the WO3 cluster model WO2(OH)-OWO2OH in the intermediate state of its W–O bond-breaking reaction with H3PO4 in water (2 further explicit waters, etchant at 1 mol/L, a path on which the metal first binds the new group; at this point: with the bond whole and a new group other than water on the metal) was studied in ωB97M-V/SMD//B3LYP-D4, where its WBI(W–O_leaving) equals 0.95, its IAO charge on the central W atom equals 2.11 e and its IAO partial charge of the leaving oxygen atom equals -0.78 e.
Within ωB97M-V/SMD//B3LYP-D4, the transition structure of the aqueous acid hydrolysis (H3O⁺) of W-O in the WO2(OH)-OWO2OH model cluster of WO3 (4 further explicit waters, etchant at 1 mol/L, hydrolysis; at this point: W-O breaks) (remark: the vibrations don't confirm a saddle) is found to have a WBI(W–O_leaving) of 0.04, an IAO charge on the central W atom of 2.11 e and an IAO partial charge of the leaving oxygen atom of -0.66 e.